DFT results

We ran r2SCAN meta-GGA on Ir<sub>2</sub>CuZn<sub>3</sub> [P2/m, no. 10] and found that its density of states within about 0.4 eV of the Fermi level is 0.239 states/eV per atom, its shear modulus (Hill average) is 76.61 GPa, its Young's modulus (Hill average) is 202.9 GPa, its Poisson's ratio (Hill average) is 0.324, its longitudinal speed of sound in a polycrystal is 4.676 km/s and its transverse speed of sound in a polycrystal is 2.387 km/s.

We ran PET-OMat-S (machine-learned potential) on CrMoCN(11-20) surface [P-3m1, no. 164] (4.1 Å thin film) and found that its surface energy is 2.73 J/m².

When Ag<sub>2</sub>CuAl<sub>2</sub>(11-20) surface [R3m, no. 160] (8.6 Å thin film) is calculated with HSE06 hybrid DFT, the density of states within about 0.2 eV of the Fermi level is 0.278 states/eV per atom.

We ran r2SCAN meta-GGA on a neutral magnesium vacancy (next to 2 Al and 10 Mg) in Mg<sub>14</sub>AlSn [P312, no. 149] (48-atom supercell) and found that its mean outward shift of the defect site's first shell of neighbours is -0.036 Å and its largest shift of a host atom is 0.120 Å.

We ran r2SCAN+SOC on Ca3YPt4 [I4/mmm] and found that its density of states within about 0.4 eV of the Fermi level is 0.307 states/eV per atom.

We ran DFT (PBEsol) on CsTiTe<sub>2</sub>(001) surface [C2/c, no. 15] (8.8 Å thin film) and found that its electron affinity is 3.84 eV.

When an iron-on-molybdenum substitution (site 1 of 3) in ordered W<sub>0.25</sub>Mo<sub>0.75</sub>S<sub>1.5</sub>Te<sub>0.5</sub> [Pm, no. 6] (1 out of 6) is calculated with r2SCAN+rVV10, the net spin moment of the cell is 2 μB and the largest spin moment on one atom is 2.576 μB.

We ran r2SCAN+D4 on CsAgCl<sub>2</sub>(100) surface [P4/nmm, no. 129] (12.4 Å thin film) (remark: doubtful: it includes the strain energy of another functional's geometry) and found that its surface energy is 0.26 J/m².

We ran DFT (PBEsol) on the (11-20) surface of ScHf3C2S2 [P3m1] (5.0 Å film) and found that its surface energy is 2.52 J/m².

We ran r2SCAN meta-GGA on a neutral Ir vacancy in SrIr2In9 [P6/mmm] (36-atom cell) and found that its density of states within about 0.4 eV of the Fermi level is 0.316 states/eV per atom.

When a neutral zinc vacancy (next to 3 S and 1 Se) in ordered Mg<sub>0.4</sub>Zn<sub>0.6</sub>S<sub>0.8</sub>Se<sub>0.2</sub> [Cm, no. 8] (pure-element reservoirs, 30-atom supercell) is calculated with HSE06 hybrid DFT (remark: doubtful: it includes the strain energy of another functional's geometry), the formation energy is 5.03 eV.

When neutral manganese on the nickel site in Mn<sub>2</sub>NiGe [P4/mmm, no. 123] (32-atom supercell) is calculated with r2SCAN meta-GGA, the mean outward shift of the defect site's first shell of neighbours is 0.030 Å and the largest shift of a host atom is 0.071 Å.

We ran r2SCAN meta-GGA on the (10-10) surface of Sc3PtGa5 [P-62m] (22.9 Å film) and found that its mean distance to the nearest neighbour is 2.636 Å, its distance between the film's outermost nuclei is 21.79 Å and its shortest distance between two atoms is 2.546 Å.

We ran DFT-LDA on a cesium-on-barium substitution in ordered LiBa<sub>0.5</sub>Ca<sub>0.5</sub>P [P-3m1, no. 164] (1 out of 4) (remark: doubtful: it includes the strain energy of another functional's geometry) and found that its substitution energy is 2.33 eV.

When Fe<sub>4</sub>CoPdNi<sub>2</sub> [I4mm, no. 107] is calculated with PET-OMat-S (machine-learned potential), the formation energy is -0.02 eV per atom.

When LaPtGa<sub>2</sub>Al(100) surface [Imm2, no. 44] (8.5 Å thin film) is calculated with r2SCAN meta-GGA, the mean distance to the nearest neighbour is 2.632 Å, the distance between the film's outermost nuclei is 6.647 Å and the shortest distance between two atoms is 2.436 Å.

We ran r2SCAN+D3(BJ) on ZrSnSSe<sub>3</sub> [P1, no. 1] and found that its theoretical band gap is 0.00 eV.

We ran MACE-MPA-0 (machine-learned potential) on CaIrGaAl [R3m, no. 160] and found that its lowest optical phonon at the zone centre (negative if imaginary) is 104.2 cm⁻¹.

We ran r2SCAN meta-GGA on SrCaW2O8 [P2] and found that its bulk modulus is 86 GPa.

When Pd<sub>8</sub>SbSe<sub>2</sub>(110) surface [C2/m, no. 12] (7.7 Å thin film) is calculated with DFT (PBEsol), the density of states within about 0.2 eV of the Fermi level is 0.555 states/eV per atom.

When an iron-on-copper substitution in delafossite CuAlO<sub>2</sub> [R-3m, no. 166] (25% Fe-doped) is calculated with PBEsol+DMFT, the largest lasting moment of a d shell in the paramagnet is 3.191 μB and the largest instantaneous moment of a d shell is 3.289 μB.

We ran r2SCAN meta-GGA on a cobalt-on-palladium substitution in RaPdO<sub>3</sub> [P6<sub>3</sub>mc, no. 186] (1 out of 6) and found that its lattice constant a is 5.861 Å, its lattice constant c is 5.218 Å, its mean distance from the doped site to its 6 nearest neighbours is 1.979 Å and its change in volume per atom is -2.103 %.

When an arsenic-on-phosphorus substitution (site 2 of 3) in Y<sub>2</sub>RuNi<sub>3</sub>P<sub>4</sub> [P-4m2, no. 115] (1 out of 16) is calculated with r2SCAN meta-GGA, the lattice constant a is 3.979 Å, the lattice constant c is 9.233 Å, the mean distance from the doped site to its 4 nearest neighbours is 2.329 Å and the change in volume per atom is 0.692 %.

We ran HSE06 hybrid DFT on ordered Sn<sub>0.8</sub>Ge<sub>0.2</sub>Te [I4, no. 79] and found that its theoretical band gap is 0.70 eV.

We ran PET-MAD-S 1.6 (machine-learned potential) on LaYBiTe [R3m, no. 160] and found that its bulk modulus is 49 GPa.

We ran r2SCAN+SOC on a germanium-on-antimony substitution (5-fold site) in Ca<sub>2</sub>Rh<sub>4</sub>InSb<sub>3</sub> [C222, no. 21] (1 out of 9) and found that its density of states within about 0.4 eV of the Fermi level is 0.547 states/eV per atom.

We ran DFT (PBEsol) on Ba3O2 [I41md] and found that its formation energy is -2.07 eV per atom.

We ran HSE06 hybrid DFT on a thin (110)-oriented layer of Ta<sub>4</sub>WRu (ca. 9 Å thick) and found that its density of states within about 0.2 eV of the Fermi level is 0.528 states/eV per atom.

When MnFe<sub>6</sub>Ge [P-6m2, no. 187] is calculated with r2SCAN meta-GGA, the density of states within about 0.4 eV of the Fermi level is 0.647 states/eV per atom, the spin polarisation near the Fermi level is -48.48 % and the largest spin moment on one atom is 3.830 μB.

We ran DFT-LDA on a neutral tellurium vacancy (next to 2 Cd and 2 Hg) in ordered Mg<sub>0.25</sub>Cd<sub>0.5</sub>Hg<sub>0.25</sub>Te [Amm2, no. 38] (pure-element reservoirs, 32-atom supercell) (remark: doubtful: it includes the strain energy of another functional's geometry) and found that its formation energy is 2.21 eV.

When a gallium-on-silicon substitution (site 1 of 8) in GeSi<sub>8</sub>C [R3m, no. 160] (1 out of 32) is calculated with r2SCAN meta-GGA, the lattice constant a is 3.722 Å, the lattice constant c is 46.17 Å, the mean distance from the doped site to its 4 nearest neighbours is 2.356 Å and the change in volume per atom is 0.191 %.

We ran rMS-RPBEl on a neutral bismuth vacancy in Cs<sub>2</sub>AuBi [Cmcm, no. 63] (32-atom supercell) (remark: doubtful) and found that its net spin moment of the cell is 0.999 μB.